{"compound": "Hf₂Se₄I₃Br", "space_group": "P1", "method": "rVV10", "calculated band gap [eV]": 1.07}
{"compound": "GaWHfC", "space_group": "P3̄m1", "method": "hybrid DFT (HSE06)", "electronic density of states near the Fermi level (within about 0.2 eV) [states/eV per atom]": 0.285}
{"compound": "ordered Hf₀.₇₅Ti₀.₂₅Ir", "space_group": "Imm2", "method": "DFT (PBEsol)", "atomic volume [Å3/atom]": 16.4}
{"compound": "MgAs₂", "space_group": "I4₁22", "method": "DFT (PBEsol)", "ΔH_f [eV per atom]": -0.30}
{"compound": "Pt6InAl", "space_group": "P4/mmm", "method": "DFT (PBEsol)", "bulk modulus [GPa]": 239}
{"compound": "V₂SiO₅", "space_group": "I4₁/amd", "method": "DFT (PBEsol)", "remark": "without LO-TO splitting", "highest phonon wavenumber at q = 0 (without LO–TO splitting) [1/cm]": 965}
{"compound": "tin ditelluride", "space_group": "R3̄m", "system": "lattice fixed to that of TiTe₂", "method": "HSE06+D3(BJ)", "remark": "without LO-TO splitting", "highest phonon wavenumber at q = 0 (without LO–TO splitting) [1/cm]": 157}
{"compound": "Ag₅Ti", "space_group": "P4/mmm", "method": "DFT (PBEsol)", "stiffness matrix element C33 [GPa]": 144.2, "stiffness matrix element C44 [GPa]": 60.01, "polarization-averaged intraband plasma energy [eV]": 5.473, "in-plane Drude plasma frequency [eV]": 5.873, "Drude ħω_p (c-axis component) [eV]": 4.572, "orientationally averaged ρλ figure of merit [10⁻¹⁶ Ω m²]": 9.739}